Relaxed structures from a DFT study of interstitial H in amorphous In-Si oxide (In:Si = 5:1)

They can include metastable forms and reference structures, such as a clean host or a free molecule. Learned potentials proposed many of the starting structures, and made any amorphous part.

A periodic cell (HIn50O95Si10, charge -1), relaxed in r2SCAN:
156
Lattice="12.6906 0 0 0 12.6906 0 0 0 12.6906" pbc="T T T"
O 8.972 6.685 0.062
Si 6.36 10.402 0.095
O 7.503 11.562 0.086
In 3.088 11.953 0.144
O 6.098 2.373 0.241
In 7.805 4.014 0.284
O 9.131 9.432 0.53
O 9.99 3.52 0.614
In 10.674 8.144 0.582
O 3.454 1.278 0.701
In 1.933 2.838 0.793
O 11.828 6.417 0.76
Si 4.425 6.902 0.803
O 12.092 9.818 0.838
In 7.586 8.04 0.901
O 0.642 4.374 1.104
O 10.302 12.402 1.095
O 4.007 8.437 1.199
Si 2.667 9.315 1.312
In 1.242 6.379 1.357
O 5.946 6.71 1.357
In 12.362 12.488 1.539
O 3.384 5.928 1.592
O 6.449 9.729 1.578
O 8.228 1.254 1.875
O 0.666 1.546 1.901
In 11.318 4.568 1.853
O 2.736 10.823 1.913
O 1.536 8.443 2.079
O 7.222 4.306 2.219
Si 9.299 0.106 2.326
In 4.439 1.65 2.543
O 5.088 12.32 2.586
O 2.967 3.337 2.651
O 8.38 7.111 2.732
O 10.62 8.429 2.702
In 12.466 9.354 2.886
O 8.537 11.54 3.033
O 12.61 11.367 3.179
In 6.532 10.977 3.256
In 6.702 6.044 3.402
In 7.49 2.655 3.462
O 10.723 5.929 3.482
Si 9.813 7.284 3.515
O 10.255 0.534 3.576
O 12.165 3.638 3.642
In 3.224 5.276 3.649
O 1.32 6.174 3.618
In 1.344 2.394 3.741
O 4.839 9.872 3.825
In 3.457 11.527 3.785
O 2.97 0.975 4.058
O 5.678 2.029 4.144
O 9.223 3.446 4.151
O 5.14 4.976 4.267
In 10.861 2.233 4.535
O 3.663 7.622 4.506
O 6.328 7.86 4.688
Si 4.904 8.628 4.847
O 12.487 8.592 4.865
O 2 10.406 4.852
O 0.043 1.187 5.003
In 12.521 5.408 4.96
O 9.478 7.888 4.986
In 9.137 11.795 5.133
In 1.794 8.12 5.229
In 0.173 11.723 5.157
O 7.295 10.845 5.315
O 1.627 3.873 5.421
O 7.554 5.742 5.599
O 10.903 10.975 5.685
O 4.236 11.94 5.736
O 8.672 0.949 5.946
In 4.243 1.377 5.858
In 9.194 4.456 6.034
In 10.897 8.92 6.226
O 7.295 3.154 6.27
In 5.775 4.783 6.308
O 10.966 5.633 6.32
In 7.759 7.733 6.361
O 4.842 9.292 6.368
O 10.818 2.903 6.5
O 1.04 6.563 6.528
In 0.657 2.264 6.741
Si 7.498 1.649 6.84
In 5.893 11.269 6.803
O 6.143 0.768 6.881
O 4.395 3.244 6.936
O 4.172 6.034 6.887
In 2.763 10.801 6.887
O 2.491 1.335 7.083
O 0.842 11.536 7.062
In 2.315 5.032 7.224
O 2.409 8.774 7.229
O 9.272 8.607 7.523
O 0.495 4.006 7.977
In 4.356 7.838 7.966
In 10.32 1.66 8.075
O 6.501 7.771 8.057
O 12.335 1.11 8.16
O 9.115 4.654 8.16
O 11.835 9.434 8.155
In 11.216 4.949 8.349
O 10.006 12.297 8.349
O 8.134 1.755 8.395
In 0.871 7.966 8.437
In 12.012 11.605 8.433
O 3.805 11.758 8.409
Si 4.545 3.426 8.582
O 5.961 4.213 8.712
O 6.694 10.926 8.706
O 3.247 4.308 9.033
In 2.561 0.707 9.089
O 11.951 6.774 9.105
O 2.748 6.968 9.297
O 4.479 2.058 9.425
In 10.285 8.586 9.405
In 7.83 3.791 9.495
In 8.238 12.227 9.495
O 10.978 3.015 9.635
In 7.098 8.928 9.716
O 4.71 9.193 9.749
In 0.491 2.712 9.791
O 0.855 12.215 9.895
O 1.381 9.277 10
In 4.987 11.392 10.078
O 8.636 7.447 10.158
O 8.924 10.215 10.17
O 6.393 0.282 10.605
O 0.714 4.57 10.798
In 2.643 5.445 10.808
O 10.264 5.435 10.821
In 3.116 8.415 10.889
O 3.501 0.081 10.953
H 2.62 3.028 11.014
O 11.575 11.324 11.135
O 7.597 5.22 11.175
Si 8.902 6.221 11.184
In 12.203 6.22 11.246
O 11.366 8.293 11.242
Si 0.019 12.515 11.238
O 9.281 0.344 11.258
O 8.253 2.732 11.289
O 12.177 1.327 11.539
In 4.718 1.749 11.498
In 10.321 2.359 11.544
O 3.153 3.442 11.734
In 0.275 9.647 11.665
O 6.689 9.109 11.825
O 4.204 6.718 11.879
O 1.484 6.978 11.96
In 9.599 11.054 12.086
In 7.503 0.904 12.345
O 4.936 10.99 12.281
O 2.356 9.718 12.435
O 0.924 12.113 12.555

A periodic cell (HIn50O95Si10, charge -1), relaxed in HSE06:
156
Lattice="12.6906 0 0 0 12.6906 0 0 0 12.6906" pbc="T T T"
O 8.959 6.714 0.035
O 6.143 2.38 0.138
Si 6.364 10.421 0.067
O 7.496 11.587 0.085
In 7.845 3.994 0.247
In 3.105 11.977 0.174
O 9.135 9.44 0.519
O 10.015 3.526 0.589
In 10.664 8.135 0.568
O 11.823 6.414 0.741
O 3.469 1.312 0.776
Si 4.423 6.92 0.784
O 12.11 9.727 0.83
In 1.948 2.869 0.875
In 7.582 8.057 0.883
O 0.647 4.392 1.102
O 10.328 12.412 1.087
O 4.006 8.446 1.194
In 1.23 6.398 1.339
O 5.94 6.73 1.34
Si 2.669 9.324 1.308
O 6.45 9.745 1.549
O 3.379 5.939 1.563
In 12.366 12.549 1.57
O 8.252 1.294 1.822
In 11.33 4.572 1.837
O 2.769 10.824 1.92
O 0.707 1.559 1.959
O 1.549 8.449 2.085
O 7.244 4.313 2.168
Si 9.303 0.144 2.287
In 4.403 1.641 2.647
O 2.959 3.352 2.723
O 8.377 7.115 2.719
O 10.62 8.415 2.694
O 5.066 12.323 2.659
In 12.459 9.345 2.871
O 8.517 11.598 2.996
In 6.533 10.976 3.221
O 12.625 11.357 3.155
In 7.508 2.654 3.388
O 10.72 5.916 3.446
In 6.717 6.035 3.374
O 10.26 0.564 3.54
Si 9.815 7.269 3.5
O 12.157 3.627 3.632
In 3.245 5.337 3.612
O 1.322 6.142 3.6
In 1.348 2.399 3.806
O 4.863 9.863 3.843
In 3.468 11.5 3.831
O 2.984 0.978 4.149
O 5.721 2.061 4.136
O 9.202 3.42 4.173
O 5.141 5.008 4.244
In 10.862 2.239 4.538
O 3.646 7.633 4.512
O 6.325 7.824 4.689
Si 4.913 8.607 4.85
In 12.541 5.379 4.95
O 12.501 8.625 4.864
O 2.003 10.43 4.883
O 0.038 1.173 5.019
O 9.49 7.851 4.979
In 0.147 11.707 5.138
In 9.13 11.817 5.072
O 7.311 10.84 5.249
In 1.795 8.155 5.261
O 1.563 3.841 5.472
O 7.551 5.711 5.607
O 10.87 10.962 5.61
O 4.225 11.907 5.808
O 8.648 0.926 5.926
In 4.227 1.339 5.955
In 9.184 4.418 6.045
In 10.883 8.939 6.203
O 7.285 3.148 6.307
In 5.761 4.758 6.28
O 10.983 5.561 6.289
In 7.765 7.683 6.362
O 4.862 9.257 6.368
O 10.8 2.853 6.506
O 1.06 6.566 6.519
In 5.938 11.215 6.739
Si 7.498 1.633 6.834
In 0.642 2.231 6.777
O 6.149 0.738 6.875
O 4.163 6.005 6.885
In 2.723 10.839 6.949
O 4.408 3.227 6.971
O 0.787 11.516 7.041
O 2.479 1.334 7.148
In 2.301 5.019 7.228
O 2.406 8.799 7.242
O 9.281 8.569 7.497
O 0.491 3.993 7.991
In 4.36 7.82 7.955
O 6.498 7.751 8.049
In 10.324 1.65 8.105
O 11.816 9.435 8.146
O 12.325 1.09 8.18
O 9.15 4.632 8.161
In 11.238 4.946 8.323
O 10.024 12.283 8.348
O 8.153 1.744 8.376
In 0.868 7.975 8.437
In 12.022 11.607 8.46
O 3.678 11.783 8.512
Si 4.56 3.454 8.612
O 6.688 10.874 8.635
O 5.974 4.24 8.723
O 3.257 4.337 9.045
O 11.967 6.765 9.081
In 2.52 0.765 9.183
O 2.759 6.998 9.296
In 10.271 8.579 9.386
In 8.252 12.162 9.447
O 4.508 2.11 9.489
In 7.839 3.788 9.472
O 11.004 3 9.657
In 7.077 8.92 9.695
O 4.71 9.207 9.735
In 0.498 2.735 9.814
O 0.832 12.201 9.94
O 1.366 9.267 10.005
O 8.618 7.445 10.132
In 4.989 11.419 10.05
O 8.92 10.197 10.154
O 6.476 0.18 10.493
O 0.721 4.606 10.784
In 2.63 5.486 10.8
O 10.267 5.462 10.81
In 3.121 8.451 10.872
O 3.538 0.141 11.018
H 2.548 3.079 11.077
O 9.293 0.324 11.232
O 8.294 2.729 11.246
O 7.62 5.206 11.166
Si 8.9 6.231 11.165
In 12.193 6.23 11.229
O 11.349 8.283 11.216
O 11.581 11.3 11.195
Si 0.012 12.498 11.291
In 10.332 2.326 11.545
O 12.162 1.299 11.604
In 4.631 1.851 11.563
In 0.268 9.613 11.666
O 3.099 3.478 11.785
O 6.697 9.13 11.803
O 4.19 6.742 11.865
O 1.469 6.995 11.956
In 9.587 11.057 12.076
In 7.485 0.895 12.216
O 4.939 11.008 12.265
O 2.356 9.727 12.433
O 0.932 12.125 12.606

A periodic cell (HIn50O95Si10, charge -1), relaxed in r2SCAN:
156
Lattice="12.6906 0 0 0 12.6906 0 0 0 12.6906" pbc="T T T"
In 3.396 12.015 0.094
O 9.148 6.788 0.185
O 11.715 10.695 0.229
O 3.444 1.334 0.581
In 10.823 8.263 0.641
In 1.942 2.901 0.706
In 7.782 3.584 0.715
O 10.012 3.561 0.698
O 9.24 9.506 0.745
Si 4.614 7.062 0.849
O 5.811 2.85 0.926
O 11.953 6.502 0.858
O 10.192 0.399 0.966
In 7.744 8.107 1.065
O 3.975 8.53 1.206
Si 2.597 9.344 1.22
O 0.659 4.402 1.266
In 12.353 12.538 1.288
In 1.369 6.341 1.449
O 3.544 6.031 1.541
O 6.587 9.875 1.5
O 6.053 6.937 1.587
O 0.675 1.579 1.848
O 2.669 10.858 1.77
In 11.314 4.645 1.913
O 1.402 8.5 1.96
O 8.198 1.8 2.184
Si 9.233 0.573 2.304
O 4.935 12.426 2.287
In 4.562 1.863 2.395
O 7.487 4.582 2.517
O 2.983 3.428 2.672
O 8.506 11.874 2.742
O 10.948 8.571 2.761
O 8.602 7.314 2.853
In 6.493 11.266 3.041
O 12.398 11.45 3.05
In 0.082 9.465 3.283
O 10.207 0.705 3.643
In 3.526 5.306 3.553
O 10.904 6.08 3.563
In 6.911 6.257 3.608
Si 10.042 7.476 3.606
In 3.398 11.66 3.607
In 1.311 2.457 3.695
O 12.133 3.674 3.694
O 1.52 6.111 3.746
O 4.86 10.013 3.731
In 7.355 2.995 3.852
O 2.913 1.061 3.989
O 5.622 1.968 4.176
O 3.763 7.66 4.299
O 9.249 3.632 4.395
O 5.37 5.003 4.374
O 1.839 10.517 4.596
In 10.82 2.357 4.706
O 6.4 8.04 4.747
Si 4.928 8.739 4.714
In 9.15 11.929 4.931
In 12.508 5.366 5.018
O 7.218 11.248 5.002
O 12.684 1.256 5.056
O 9.619 8.05 5.066
O 12.644 8.444 5.077
In 0.118 11.872 5.056
In 1.925 7.711 5.267
O 1.469 3.715 5.582
O 4.151 11.99 5.57
In 4.221 1.441 5.736
O 10.887 11.031 5.68
O 7.569 5.97 5.854
O 8.741 0.94 6.195
O 7.276 3.178 6.243
In 9.151 4.605 6.222
In 10.964 8.95 6.328
O 4.679 9.28 6.255
O 10.981 5.669 6.416
In 5.802 4.954 6.51
In 2.755 10.699 6.633
In 5.856 11.336 6.63
O 10.83 2.921 6.728
O 3.962 6.005 6.703
O 1.013 6.371 6.651
In 7.614 7.988 6.679
O 6.109 0.795 6.859
Si 7.458 1.684 6.925
In 0.631 2.135 6.873
O 4.514 3.245 6.931
O 0.897 11.602 6.982
O 2.346 8.688 7.14
O 2.564 1.352 7.17
In 2.297 4.816 7.257
O 7.082 9.921 7.505
In 4.207 7.754 7.85
O 9.36 8.609 7.758
In 10.136 1.514 8.113
O 4.115 11.443 8.114
O 0.44 3.878 8.184
O 6.237 7.166 8.219
O 11.919 9.334 8.171
O 12.238 1.05 8.319
O 9.092 4.752 8.33
In 12.012 11.513 8.304
In 11.192 4.886 8.375
In 0.858 7.829 8.399
O 9.994 12.105 8.418
O 8.019 1.9 8.479
Si 4.642 3.284 8.583
O 5.99 4.168 8.842
In 8.492 10.659 8.8
In 3.118 0.533 8.967
O 3.245 4.043 8.984
O 11.957 6.679 9.219
O 2.668 6.7 9.278
O 4.663 1.899 9.404
In 10.407 8.228 9.588
O 6.833 11.705 9.643
In 7.928 3.73 9.709
O 10.596 2.81 9.824
O 4.634 8.807 9.755
In 0.019 2.686 9.894
O 1.454 9.142 9.902
In 4.939 10.875 9.973
H 9.806 12.569 10.094
O 1.565 1.283 10.28
O 8.523 7.225 10.305
In 6.397 7.615 10.303
O 0.014 11.726 10.279
O 9.693 10.049 10.359
In 2.55 5.051 10.717
O 3.415 12.099 10.672
In 2.963 8.108 10.936
O 9.473 0.159 10.981
O 0.586 4.334 10.988
O 10.366 5.446 10.951
In 7.097 0.557 11.075
Si 0.626 0.27 11.15
Si 8.971 6.092 11.422
In 12.303 6.14 11.414
O 11.68 8.254 11.398
In 0.318 9.953 11.421
O 8.133 2.448 11.497
O 7.713 5.042 11.472
O 12.188 1.317 11.719
O 6.895 9.001 11.821
In 10.203 2.072 11.879
In 4.86 2.196 11.852
O 4.701 6.969 11.887
O 3.313 3.632 11.957
O 1.718 6.651 11.98
O 5.041 10.811 12.174
In 9.672 11.104 12.241
O 2.227 9.567 12.347
O 7.548 11.621 12.442
O 1.251 12.265 12.469
Si 6.518 10.373 12.651

A periodic cell (HIn50O95Si10, charge -1), relaxed in HSE06:
156
Lattice="12.6906 0 0 0 12.6906 0 0 0 12.6906" pbc="T T T"
In 3.37 12.034 0.068
O 9.094 6.781 0.183
O 11.703 10.742 0.196
O 3.474 1.327 0.616
In 10.774 8.183 0.6
In 1.974 2.895 0.745
O 10.018 3.548 0.695
In 7.791 3.584 0.725
O 9.245 9.481 0.727
O 11.959 6.475 0.807
Si 4.614 7.073 0.837
O 10.215 0.424 1
O 5.817 2.873 0.957
In 7.727 8.125 1.08
O 0.688 4.406 1.247
O 3.975 8.54 1.18
Si 2.601 9.357 1.208
In 12.351 12.551 1.283
In 1.363 6.353 1.412
O 3.534 6.051 1.524
O 6.59 9.894 1.512
O 6.044 6.949 1.589
O 2.713 10.867 1.754
O 0.703 1.57 1.855
In 11.351 4.612 1.874
O 1.415 8.511 1.959
O 8.207 1.799 2.199
Si 9.248 0.579 2.325
In 4.588 1.863 2.424
O 4.98 12.446 2.372
O 7.495 4.578 2.538
O 2.988 3.423 2.686
O 10.963 8.523 2.698
O 8.604 7.303 2.847
O 8.52 11.885 2.764
O 12.418 11.443 3.033
In 6.514 11.256 3.07
In 0.051 9.461 3.235
In 3.51 5.313 3.516
O 10.93 6.049 3.499
In 6.913 6.263 3.612
Si 10.067 7.44 3.567
In 3.424 11.661 3.616
O 10.203 0.721 3.671
In 1.331 2.424 3.709
O 12.152 3.645 3.666
O 1.524 6.117 3.73
In 7.388 2.982 3.848
O 4.882 10.008 3.763
O 2.948 1.068 4.003
O 5.623 2.037 4.202
O 3.747 7.683 4.337
O 9.257 3.613 4.433
O 5.338 5.06 4.354
O 1.865 10.57 4.604
In 10.848 2.365 4.712
Si 4.928 8.739 4.749
O 6.395 8.027 4.784
In 9.151 11.946 4.943
In 12.537 5.332 4.971
O 9.686 8.011 5.024
O 7.234 11.254 5.016
In 0.123 11.852 5.048
O 0.019 1.235 5.053
O 12.661 8.507 5.051
In 1.905 7.728 5.262
O 1.456 3.712 5.586
O 10.879 11.029 5.65
O 4.168 11.992 5.583
In 4.236 1.433 5.748
O 7.543 5.964 5.893
O 8.745 0.936 6.209
O 7.279 3.175 6.248
In 9.129 4.609 6.227
O 10.997 5.606 6.339
In 10.946 8.965 6.301
O 4.692 9.279 6.289
In 5.773 4.923 6.459
O 1.012 6.374 6.633
In 2.755 10.717 6.635
In 5.861 11.336 6.631
O 10.882 2.874 6.729
O 3.972 5.992 6.738
In 7.563 7.983 6.743
O 6.124 0.791 6.864
Si 7.467 1.686 6.929
In 0.626 2.116 6.877
O 4.521 3.238 6.936
O 0.881 11.583 6.976
O 2.339 8.699 7.136
O 2.562 1.349 7.17
In 2.293 4.819 7.245
O 7.119 9.964 7.518
O 9.359 8.532 7.714
In 4.177 7.748 7.868
In 10.146 1.512 8.121
O 11.893 9.338 8.143
O 4.108 11.459 8.118
O 0.449 3.862 8.182
O 12.243 1.042 8.326
O 9.161 4.704 8.325
In 11.248 4.897 8.286
O 6.203 7.23 8.271
In 12.019 11.512 8.31
In 0.84 7.851 8.382
O 10.006 12.107 8.43
O 8.037 1.905 8.474
Si 4.657 3.298 8.587
O 6.016 4.153 8.848
In 8.468 10.728 8.835
In 3.119 0.557 8.973
O 3.267 4.08 8.973
O 11.936 6.688 9.175
O 2.649 6.713 9.28
O 4.645 1.917 9.403
In 10.364 8.21 9.554
In 7.958 3.711 9.707
O 6.81 11.722 9.696
O 4.59 8.834 9.782
In 12.683 2.682 9.898
O 10.583 2.755 9.857
O 1.403 9.12 9.914
In 4.916 10.89 9.976
H 9.833 12.571 10.127
O 1.547 1.287 10.272
O 8.466 7.218 10.315
In 6.354 7.65 10.336
O 9.654 10.018 10.338
O 0.023 11.719 10.277
In 2.534 5.035 10.707
O 3.386 12.095 10.66
O 0.566 4.359 10.932
O 10.353 5.492 10.95
In 2.928 8.109 10.929
O 9.486 0.126 11.011
Si 0.619 0.271 11.145
In 7.046 0.561 11.14
Si 8.944 6.088 11.416
In 12.294 6.152 11.364
O 11.644 8.254 11.376
In 0.286 9.947 11.422
O 8.134 2.42 11.511
O 7.733 4.994 11.471
O 12.184 1.312 11.72
O 6.866 9.021 11.844
In 10.19 2.038 11.894
In 4.868 2.217 11.893
O 4.709 6.974 11.881
O 3.292 3.618 11.955
O 1.714 6.641 11.958
O 5.047 10.869 12.186
In 9.668 11.068 12.224
O 2.197 9.561 12.344
O 7.56 11.623 12.46
O 1.248 12.285 12.47
Si 6.509 10.396 12.666

A periodic cell (In50O95Si10), relaxed in r2SCAN:
155
Lattice="12.6906 0 0 0 12.6906 0 0 0 12.6906" pbc="T T T"
O 9.055 6.81 0.214
O 11.692 10.754 0.213
In 3.501 12.073 0.318
In 10.721 8.265 0.615
O 9.171 9.564 0.617
O 3.289 1.414 0.695
O 5.761 2.605 0.706
In 7.682 3.495 0.663
O 9.91 3.526 0.653
In 1.8 2.945 0.76
O 11.854 6.519 0.872
Si 4.515 7.096 0.88
O 10.212 0.457 0.98
In 7.668 8.164 1.05
O 0.541 4.444 1.301
O 3.885 8.546 1.31
Si 2.509 9.364 1.276
In 12.363 12.55 1.267
O 6.545 9.958 1.417
In 1.275 6.381 1.464
O 3.46 6.044 1.567
O 5.98 6.974 1.576
O 0.59 1.6 1.909
In 11.202 4.627 1.93
O 2.603 10.863 1.858
O 1.284 8.531 1.986
O 8.146 1.783 2.17
O 4.822 12.438 2.215
Si 9.223 0.583 2.295
In 4.485 1.915 2.401
O 7.275 4.479 2.464
O 2.909 3.451 2.716
O 10.773 8.589 2.736
O 8.502 11.866 2.659
O 8.478 7.305 2.838
In 6.463 11.345 2.949
O 12.453 11.475 3.03
In 12.581 9.473 3.259
O 10.798 6.082 3.541
In 6.797 6.222 3.542
In 3.419 5.341 3.588
Si 9.917 7.462 3.593
O 10.158 0.728 3.661
O 12.078 3.681 3.738
In 3.34 11.65 3.709
In 1.261 2.452 3.756
O 1.45 6.161 3.757
O 4.862 10.095 3.769
In 7.361 2.941 3.87
O 2.891 1.058 4.055
O 5.581 1.964 4.161
O 3.695 7.745 4.336
O 9.229 3.639 4.373
O 5.265 5.031 4.383
O 6.328 8.038 4.724
Si 4.886 8.795 4.734
O 1.811 10.501 4.714
In 10.786 2.351 4.786
O 7.161 11.393 4.89
In 9.135 11.922 4.912
In 12.476 5.41 4.995
O 12.543 8.394 5.017
O 12.648 1.254 5.131
O 9.521 8.027 5.069
In 0.072 11.857 5.06
In 1.853 7.829 5.268
O 10.861 10.896 5.446
O 1.468 3.694 5.622
O 4.091 12.018 5.715
In 4.212 1.489 5.783
O 7.543 5.946 5.783
O 8.677 0.936 6.149
In 9.111 4.585 6.226
O 7.269 3.168 6.282
In 10.926 8.921 6.313
O 4.664 9.354 6.283
O 10.953 5.648 6.389
In 5.777 5.022 6.488
In 5.885 11.343 6.543
O 0.991 6.411 6.648
In 7.63 7.978 6.556
O 3.929 6.023 6.739
O 10.722 2.889 6.822
In 2.676 10.777 6.768
O 6.062 0.797 6.903
Si 7.438 1.662 6.928
In 0.664 2.084 6.944
O 4.592 3.277 7.018
O 0.824 11.715 7.003
O 2.308 8.742 7.168
O 2.636 1.446 7.285
In 2.257 4.844 7.276
O 7.204 9.966 7.277
In 4.169 7.804 7.833
O 9.347 8.541 7.752
O 10.033 12.018 8.023
O 6.223 7.272 8.13
O 11.908 9.323 8.143
In 10.136 1.431 8.243
O 0.444 3.857 8.214
O 9.095 4.788 8.331
In 11.201 4.859 8.329
O 12.246 1.083 8.446
In 0.833 7.841 8.428
O 3.845 11.531 8.406
In 12.016 11.492 8.387
O 7.979 1.819 8.521
Si 4.728 3.482 8.647
In 8.602 10.611 8.618
O 6.055 4.397 8.836
O 3.271 4.114 9.029
In 3.29 0.747 9.101
O 11.933 6.655 9.221
O 2.635 6.747 9.298
O 6.825 11.676 9.387
O 4.879 2.163 9.599
In 10.364 8.158 9.586
In 7.953 3.77 9.7
O 4.618 8.886 9.727
In 12.67 2.677 9.949
O 10.526 2.816 9.899
O 1.437 9.183 9.918
In 4.958 10.97 10.044
In 6.388 7.696 10.196
O 1.648 1.268 10.31
O 8.442 7.167 10.321
O 9.686 10.037 10.259
O 0.078 11.726 10.312
In 7.563 0.458 10.596
In 2.47 5.12 10.732
O 9.608 0.188 10.91
O 4.169 0.136 11.014
O 0.529 4.343 11.003
O 10.318 5.486 10.986
In 2.951 8.158 10.957
Si 0.692 0.269 11.181
O 7.885 2.346 11.363
In 12.245 6.146 11.438
O 11.622 8.268 11.392
O 7.723 4.947 11.542
Si 8.911 6.073 11.471
In 0.29 9.935 11.456
O 12.27 1.329 11.76
In 4.552 2.188 11.792
O 6.859 9.013 11.759
In 10.164 1.98 11.906
O 4.587 7.029 11.921
O 3.155 3.695 12.004
O 1.632 6.693 11.994
In 9.67 11.149 12.109
O 4.88 10.646 12.154
O 7.38 11.673 12.203
O 2.176 9.568 12.393
O 1.379 12.248 12.456
Si 6.443 10.388 12.551
